## bare Mo(110) versus α-cristobalite SiO2(101) with 4.9 Si-H per nm², initial uptake of MoCl5 after the inhibitor (dimethylamino)trimethylsilane (100 Pa; a layer with a one-molecule gap in each cell wherever it stays), P_prec = 10 Pa
transition-state theory on optB88-vdW//r²SCAN+rVV10 (no better than guessing on published processes) results
remark: r2SCAN+rVV10 missed its lab check on sticking probabilities; first steps on ideal surfaces, not a film's selectivity; the limits are for a further step that takes 1 s or no time; this approach missed its lab check on selectivity; uptake on Mo(110) may be too high
lower limit of log10 of the uptake rate on Mo(110) over that on H-terminated cristobalite (250 °C): 8.5
lower limit of log10 of the uptake rate on Mo(110) over that on H-terminated cristobalite (400 °C): 7.6
lower limit of log10 of the uptake rate on Mo(110) over that on H-terminated cristobalite (550 °C): 7
upper limit of log10 of the uptake rate on Mo(110) over that on H-terminated cristobalite (250 °C): 13.1
upper limit of log10 of the uptake rate on Mo(110) over that on H-terminated cristobalite (400 °C): 11.3
upper limit of log10 of the uptake rate on Mo(110) over that on H-terminated cristobalite (550 °C): 10.0